DFT results

r2SCAN+rVV10, against HSE06's band edges run on CdBe4Te5 (cadmium beryllium telluride) (I-4m2, no. 119), H interstitial finished: donor energy level below the bottom of the conduction band = 1.78 eV, acceptor level above the VBM = 0.69 eV, depth ΔE of the deepest defect level from the closer of E_c and E_v = 0.69 eV, ΔE_form(H_i, q = +1) at the VBM = 1.44 eV
r2SCAN, against HSE06's band edges run on ZnBeTe2 (zinc beryllium telluride) (Pna21, no. 33), H interstitial finished: donor energy level below the bottom of the conduction band = 1.94 eV, acceptor level above the VBM = 0.84 eV, depth ΔE of the deepest defect level from the closer of E_c and E_v = 0.84 eV, ΔE_form(H_i, q = +1) at the VBM = 1.38 eV
r2SCAN, against HSE06's band edges run on Lu6WO12 (lutetium tungsten oxide) (R-3, no. 148), Li interstitial finished: donor energy level below the bottom of the conduction band = 0.95 eV, depth ΔE of the deepest defect level from the closer of E_c and E_v = 0.95 eV
r2SCAN, against HSE06's band edges run on BeGeAs2 (Pna21), interstitial H finished: donor energy level below the bottom of the conduction band = 0.51 eV, acceptor level above the VBM = 0.58 eV, depth ΔE of the deepest defect level from the closer of E_c and E_v = 0.51 eV, ΔE_form(H_i, q = +1) at the VBM = 1.63 eV
r2SCAN+rVV10, against HSE06's band edges run on AsHgIZn (Pmma, no. 51), H interstitial finished: donor energy level below the bottom of the conduction band = 1.37 eV, acceptor level above the VBM = 0.87 eV, depth ΔE of the deepest defect level from the closer of E_c and E_v = 0.87 eV, ΔE_form(H_i, q = +1) at the VBM = 0.53 eV
a hydrogen-like model (on r2SCAN's band mass) run on AgHg2InTe4 (silver mercury indium telluride) (I-42m, no. 121), H interstitial (remark: a hydrogen-like estimate) finished: donor energy level below the bottom of the conduction band = 0.00 eV, depth ΔE of the deepest defect level from the closer of E_c and E_v = 0.00 eV
r2SCAN, against HSE06's band edges run on ZnSiN2 (Pmc21), interstitial Ag finished: donor energy level below the bottom of the conduction band = 0.64 eV, depth ΔE of the deepest defect level from the closer of E_c and E_v = 0.64 eV
r2SCAN, against HSE06's band edges run on MgSiN2 (magnesium silicon nitride) (R-3m, no. 166), F interstitial finished: donor energy level below the bottom of the conduction band = 3.67 eV, acceptor level above the VBM = 2.75 eV, depth ΔE of the deepest defect level from the closer of E_c and E_v = 2.75 eV
r2SCAN+rVV10, against HSE06's band edges run on Cs2IN3 (P4/mbm, no. 127), C-on-N substitution finished: donor energy level below the bottom of the conduction band = 4.81 eV, acceptor level above the VBM = 2.10 eV, depth ΔE of the deepest defect level from the closer of E_c and E_v = 2.10 eV, acceptor-related emission peak energy = 2.52 eV, classical energy barrier to non-radiative capture at the defect = 2.38 eV
r2SCAN, against HSE06's band edges run on CF-type monocalcium aluminate, Na interstitial finished: donor energy level below the bottom of the conduction band = 0.89 eV, depth ΔE of the deepest defect level from the closer of E_c and E_v = 0.89 eV
r2SCAN, against HSE06's band edges run on CaGe2O5 (Pbam), N on O's site finished: donor energy level below the bottom of the conduction band = 3.45 eV, depth of the deepest energy level introduced by nitrogen = 2.27 eV, acceptor level above the VBM = 2.60 eV
r2SCAN, against HSE06's band edges run on BaBeO2 (Cmce), interstitial Au finished: donor energy level below the bottom of the conduction band = 1.91 eV, acceptor level above the VBM = 3.62 eV, depth ΔE of the deepest defect level from the closer of E_c and E_v = 1.91 eV
r2SCAN+rVV10, against HSE06's band edges run on Li3Zn4In2AlS10 (P1), P on S's site finished: donor energy level below the bottom of the conduction band = 2.64 eV, dopant acceptor ionization energy E_A − E_V = 0.68 eV, depth ΔE of the deepest defect level from the closer of E_c and E_v = 0.68 eV
r2SCAN, against HSE06's band edges run on CuI (copper(I) iodide) (Pnma, no. 62), H interstitial finished: donor energy level below the bottom of the conduction band = 2.05 eV, acceptor level above the VBM = 1.20 eV, depth ΔE of the deepest defect level from the closer of E_c and E_v = 1.20 eV, ΔE_form(H_i, q = +1) at the VBM = 1.29 eV
r2SCAN+rVV10, against HSE06's band edges run on LiCdGaS3 (lithium cadmium gallium sulfide) (Cc, no. 9), P-on-S substitution finished: donor energy level below the bottom of the conduction band = 2.61 eV, acceptor level above the VBM = 1.32 eV, depth ΔE of the deepest defect level from the closer of E_c and E_v = 1.32 eV, acceptor-related emission peak energy = 1.67 eV, classical energy barrier to non-radiative capture at the defect = 1.34 eV
r2SCAN, against HSE06's band edges run on LuAlO3 (LuAP) (Pnma, no. 62), Li interstitial finished: donor energy level below the bottom of the conduction band = 1.15 eV, depth ΔE of the deepest defect level from the closer of E_c and E_v = 1.15 eV